| formula | case | functional | remark | size of its energy difference between the two domains [eV] |
|---|---|---|---|---|
| La_Hf–V_O complex at the 180° (010) domain wall in orthorhombic Pca2_1 HfO$_{2}$ | with the tetragonal pattern kept and the polar layers in register, charge +1, defect at (0, 0, 0) and (-0.25, -0.25, 0.25) of the non-polar parent's cell, 3-fold O site, one defect per 53 Å² of wall | PBEsol on r2SCAN+rVV10 geometries | not checked against measurements; the defect's form is only metastable; uncorrected for its images' field, which can attract the wall | 0.407 |